α-cristobalite SiO2(101) with 4.9 single silanols per nm², band of the Si-O stretch of OH bonded to Si (mixed with the bend of OH bonded to Si; motion of the slab's own bonds; the higher in wavenumber of 2 such; one mode per cell) at the reacting site after the step O-Hf(C5H5)(NMe2)2* → O-HfH(C5H5)(NMe2)* + MeN=CH2 (earlier: HfCp(NMe2)3 binds at O-H and loses NMe2 as HNMe2), 1.6 nm² cell
functional: DFT (PBEsol)
remark: such values missed their lab check in r2SCAN+rVV10; the product may have lower forms
ω_harm: 975 cm-1